Simulation summary

At the GGA-PBEsol level, the (110) surface of Si2C (I41/amd) (5.7 Å film) shows a work function φ of 5.1 eV.

According to MACE-MPA-0 (machine-learned potential), Li3BiO4 (I-43m) has a V/N of 11 A^3/atom.

According to LDA, Ti_Ba in BaNiO3 (P63mc) (1/6 substitution) has a total magnetization of the cell of 2 μB and a largest atomic spin magnetic moment of 0.400 μB.

At the LDA level, the (100) face of Ca4Rh2Zn3 (C2/m) (14.5 Å thick film) shows a calculated band gap of 0.0 eV.